Computed values

Task: estimate the r²SCAN, of the electrons alone, at long wavelengths result for zircon-type scandium vanadate.
Answer: n_max − n_min 0.187 and index of refraction 2.160

Q: What does r²SCAN+rVV10 give for MgC2 [Pmn21] (no spin)?
A: The formation energy per atom is 0.31 eV/atom.
In the lab, MgC2 (P42/mnm) shows a formation enthalpy of 20 kcal/mol (298 K).

Q: What does r2SCAN meta-GGA give for the (210) surface of CaZn11 [I41/amd] (remark: on (210), C next to Zn, O to Ca and Zn)?
A: The dissociative adsorption barrier of gas-phase CO2 (r2SCAN) is 0.065 eV, the kinetic barrier to dissociation of surface-bound CO2 with the r2SCAN meta-GGA is 0.63 eV, the r2SCAN TS energy for CO2 dissociation relative to the gas-phase molecule and clean surface is 0.07 eV and the r2SCAN dissociative adsorption energy of CO2 (adjacent fragments) is -0.41 eV.

Q: What does the study of doping limits (r²SCAN, against HSE06's band edges) give for Sr2YTaO6 [P21/c]?
A: The p-type doping limit above the VBM is 1.51 eV.

Task: estimate the r2SCAN meta-GGA result for calcium ferrite-type CaAl2O4.
Answer: elongation of the Wulff shape 1.046, particle flatness (Wulff model) 1.19, area-averaged γ of the equilibrium crystal shape (ECS) 1.59 J m-2, energy of formation of a 5 nm nanocrystal -3.176 eV/atom and equilibrium crystal shape (ECS) sphericity Ψ 0.94

Q: What does r2SCAN meta-GGA give for tetragonal GaMnSi [I4mm]?
A: The mass density is 6.99 g/cc, the formation energy ΔEcp relative to the most competing phases is 162 meV per atom and the atomization energy per atom is 3.65 eV/atom.

Task: estimate the r2SCAN meta-GGA result for a (10-10)-oriented surface of hexagonal AlCHfTa [P63mc].
Answer: surface formation energy 2.11 J m-2

Q: What does r²SCAN+rVV10 give for the (2-1-12) surface of PbSb2O6-type CaSb2O6 [P-31m]?
A: The surface formation energy is 1.33 J m-2.

Q: What does r2SCAN meta-GGA give for hexagonal AlFe3Sc2 [P63/mmc]?
A: The stabilisation energy of non-collinear magnetic order with respect to the lowest-energy collinear order is 0.0 meV per magnetic atom, the noncollinear stabilization energy with the crystal structure held fixed is 0.0 meV per magnetic atom, the noncoplanar energy gain ΔE vs. the lowest collinear or coplanar spin arrangement is 0.0 meV per magnetic atom, the stabilisation energy of the lowest-energy order found (collinear or non-collinear) with respect to the candidate's own magnetic order is 0.0 meV per magnetic atom, the net magnetic moment per magnetic atom with unconstrained spin directions is 0.00 Bohr magnetons and the magnetization allowing for noncollinear spins is 0.00 T.

Task: estimate the r2SCAN meta-GGA result for a (110)-oriented surface of tetragonal LiNbNiO4 [P4322].
Answer: ionisation energy 5.66 eV

Task: estimate the spin-polarised G0W0@r²SCAN result for hexagonal FeInO3 [P63/mmc] (start: r²SCAN).
Answer: energy separation from the CBM up to the lowest empty d state in one-shot GW on r2SCAN 0.00 eV

Q: What does an optimally tuned hybrid with spin-orbit coupling give for Sr3Al2O6 [I4/mmm]?
A: The theoretical Eg is 4.84 eV.
Measurements on Sr3Al2O6 (Pa-3) find a band gap of 6.3 eV.